| Formula | Symmetry | Case | Theory | Result |
|---|---|---|---|---|
| tetragonal Cr4Mg | I4/m | - | MACE-MPA-0 (machine-learned potential) | minimum optical phonon frequency ω_min at the Γ point (imaginary modes negative) 97.49 cm^-1 |
| trigonal KIrTe2 | P-3m1 | - | HISS | minimum optical phonon frequency ω_min at the Γ point (imaginary modes negative) 90.31 cm^-1 |
| Cu2CdGeSSe3 | Cm | at 4 GPa | PET-MAD-S 1.6 (machine-learned potential) | minimum optical phonon frequency ω_min at the Γ point (imaginary modes negative) 37.68 cm^-1 |
| Ag2ZnSnTe4 | I-42m | - | PET-OMat-S (machine-learned potential) | minimum optical phonon frequency ω_min at the Γ point (imaginary modes negative) 34.62 cm^-1; mean κ_lat (T = 300 K) 1.898 W m-1 K-1; κ_L perpendicular to c at 300 K 2.008 W m-1 K-1; c-axis phonon thermal conductivity κ_ph at T = 300 K 1.678 W m-1 K-1; average lattice thermal conductivity of the isotopically pure crystal at 300 K 1.908 W m-1 K-1 |
| tetragonal Pd2AgGa | I4/mmm | - | r2SCAN | minimum optical phonon frequency ω_min at the Γ point (imaginary modes negative) 116.4 cm^-1 |
| orthorhombic Cs2HgClBr3 | Immm | +1% (100) biaxial strain, out-of-plane dimension fixed | r2SCAN | minimum optical phonon frequency ω_min at the Γ point (imaginary modes negative) 30.19 cm^-1; orientationally averaged electronic relative permittivity ε_r,∞ 3.313; polarization-averaged long-wavelength refractive index 1.820 |
| Au7Cu | Fm-3m | - | PET-OMat-S (machine-learned potential) | minimum optical phonon frequency ω_min at the Γ point (imaginary modes negative) 32.01 cm^-1 |
| hexagonal CsCdSb | P6_3/mmc | - | PBEsol+D3(BJ) | minimum optical phonon frequency ω_min at the Γ point (imaginary modes negative) 30.58 cm^-1 |
| tetragonal TiNb2CN2 | I4/mmm | - | PET-MAD-S 1.6 (machine-learned potential) | minimum optical phonon frequency ω_min at the Γ point (imaginary modes negative) 125.3 cm^-1 |
| monoclinic AgZnSO4F | C2/c | - | r2SCAN | minimum optical phonon frequency ω_min at the Γ point (imaginary modes negative) 25.72 cm^-1 |
| cubic TaCu3 | Fm-3m | - | MACE-MPA-0 (machine-learned potential) | minimum optical phonon frequency ω_min at the Γ point (imaginary modes negative) 139.4 cm^-1 |
| tetragonal Sc2FeAuC | P4/mmm | under 4 GPa | HSE06 | minimum optical phonon frequency ω_min at the Γ point (imaginary modes negative) 65.16 cm^-1 |